Simulation summary

According to r²SCAN, Ra3Ba2Ge3 [I4cm, #108] (remark: the magnetic order is undecided) has a maximum atomic magnetic moment μ_max of 0.03 Bohr magnetons, a saturation magnetisation μ_0M_s of 0.01 T, an absolute spin polarisation at the Fermi level of 58 % and a ferromagnetic stabilization energy relative to the lowest competing magnetic order of 4 meV per magnetic atom.

At the r2SCAN+rVV10 level, K3AuS2 [R-3c, #167] shows a net magnetization of 0.00 Bohr magnetons per atom.